First-principles data

Crystal & Space group & System & Functional & Lowest ω$_{opt}$(Γ) (< 0 if imaginary) [cm-1] \\
\hline
Pd$_{2}$AuZn$_{3}$ & P4/mmm & (001) biaxial strain, ε = +1.5% & DFT-PBEsol & 63.54 \\
MgPdGa & I4mm & - & MACE-MPA-0 (machine-learned potential) & 130.4 \\
GeSiC & P3m1 & -2% strain applied along the [0001] axis & DFT-PBEsol & 78.50 \\
CdI2-type TiTe$_{2}$ & - & +1% strain applied along the [1$\bar{1}$00] axis & HSE06+D3(BJ) & 113.2 \\